First-principles data

rigid-ion Morse (force field) gives Ti3SrBa2O9 (No. 65) (uniaxial ε_[100] = +2.4%, ε_⊥ = 0) an E_strain of 6.629 meV per atom and a uniaxial stress (tension positive) of 6.857 GPa. PBEsol predicts that PtKRbI6 (No. 216) (uniaxially strained by +1.5% along [111]) has an E_strain of 0.482 meV per atom and a uniaxial stress (tension positive) of 0.276 GPa. rigid-ion Morse (force field) predicts that TiSi2O6 (C222) (+3% biaxial strain in the (001) plane, other dimensions held) has an E_strain of 20.61 meV per atom and an average in-plane stress (σ_xx + σ_yy)/2 (tensile > 0) of 6.750 GPa. MACE-MPA-0 (machine-learned potential) predicts that ordered Hf0.25Ti0.75N (No. 123) (under biaxial strain of +3% in the (100) plane, other dimensions fixed) has an E_strain of 31.20 meV per atom and an average in-plane stress (σ_xx + σ_yy)/2 (tensile > 0) of 15.34 GPa. GFN1-xTB (tight binding) gives W (Im-3m) (+2% biaxial strain in the (001) plane) an E_strain of 16.78 meV per atom and an average in-plane stress (σ_xx + σ_yy)/2 (tensile > 0) of 7.504 GPa. PBEsol gives Cd4BeSe2Te3 (No. 8) (uniaxially strained by +1% along [001]) an E_strain of 0.269 meV per atom and a uniaxial stress (tension positive) of 0.331 GPa. PW91 predicts that Co3Mn3AsP2 (No. 189) (applied [1-100]–[11-20] shear of +4.5%) (remark: doubtful: it includes the strain energy of another functional's geometry) has an E_strain of 6.389 meV per atom. PBE predicts that AgKTe (No. 129) (uniaxially strained by +0.5% along [100]) has an E_strain of 0.088 meV per atom and a uniaxial stress (tension positive) of 0.177 GPa. MACE-MPA-0 (machine-learned potential) predicts that FeCo (No. 25) (under biaxial strain of -3% in the (001) plane) has an E_strain of 27.93 meV per atom and an average in-plane stress (σ_xx + σ_yy)/2 (tensile > 0) of -13.63 GPa. PBE gives InAgPCl (No. 156) (under biaxial strain of +4.5% in the (10-10) plane) an E_strain of 16.94 meV per atom and an average in-plane stress (σ_xx + σ_yy)/2 (tensile > 0) of 1.325 GPa. PBE predicts that a nanosheet of WS2 (uniaxial ε = +1% along the shortest lattice translation) has an E_strain of 1.220 meV per atom and an in-plane uniaxial stress (+ tensile, − compressive) of 1.314 N/m. PBE predicts that a sheet of GaAsP2 (+1.5% uniaxial strain along a shortest lattice vector, other dimensions held) has an E_strain of 1.624 meV per atom and an in-plane uniaxial stress (+ tensile, − compressive) of 1.108 N/m.